a-InGaZnO4 (cooling rate 270 K/ps), O vacancy holding one H (charge 0; as H on metal; the missing O was bonded to 2 In, 1 Ga and 1 Zn; nearest metals Ga at 1.8 Å, Zn at 1.8 Å, In at 2.3 Å, In at 3.5 Å and In at 3.6 Å) / HSE06 on r2SCAN geometries (remark: not checked against measurements; a learned potential made the glass; this form is never the stable one in HSE06) / standard deviation of the full EPR spectrum due to In, Ga and H hyperfine splittings 503.4 mT / second-moment width √M_2 of the full In, Ga and H ESR hyperfine envelope omitting the nucleus with the largest share of M_2 31.5 mT / spin participation ratio (as a fraction of a cell of about 170 atoms) 0.030
non-crystalline In-Zn oxide of metal composition In:Zn = 1:5, O vacancy (charge +1; the missing O was bonded to 3 In; nearest metals In at 2.0 Å, In at 2.0 Å, In at 2.2 Å, Zn at 3.2 Å and Zn at 3.2 Å) / LAK on r2SCAN geometries (remark: not checked against measurements; a learned potential made the glass; it may ionize in a larger cell; this form is never the stable one in HSE06) / standard deviation of the full EPR spectrum due to In, Ga and H hyperfine splittings 237.9 mT / second-moment width √M_2 of the full In, Ga and H ESR hyperfine envelope omitting the nucleus with the largest share of M_2 40.8 mT / spin participation ratio (as a fraction of a cell of about 150 atoms) 0.079
a-InGaZnO (In:Ga:Zn = 5:1:6), O vacancy holding one H (charge 0; as H on metal; the missing O was bonded to 3 In and 1 Zn; nearest metals Zn at 1.9 Å, In at 2.5 Å, Zn at 2.6 Å, In at 2.6 Å and In at 2.8 Å) / HSE06 on r2SCAN geometries (remark: not checked against measurements; a learned potential made the glass; the structure isn't a minimum in HSE06; it may ionize in a larger cell; this form is never the stable one in HSE06) / standard deviation of the full EPR spectrum due to In, Ga and H hyperfine splittings 351.9 mT / second-moment width √M_2 of the full In, Ga and H ESR hyperfine envelope omitting the nucleus with the largest share of M_2 37.6 mT / spin participation ratio (as a fraction of a cell of about 160 atoms) 0.065
amorphous In2O3, O vacancy (charge +1; the missing O was bonded to 4 In; nearest metals In at 1.9 Å, In at 2.2 Å, In at 2.3 Å, In at 2.6 Å and In at 3.6 Å) / LAK on r2SCAN geometries (remark: not checked against measurements; a learned potential made the glass; it may ionize in a larger cell; this form is never the stable one in HSE06) / standard deviation of the full EPR spectrum due to In, Ga and H hyperfine splittings 235.9 mT / second-moment width √M_2 of the full In, Ga and H ESR hyperfine envelope omitting the nucleus with the largest share of M_2 74.5 mT / spin participation ratio (as a fraction of a cell of about 180 atoms) 0.062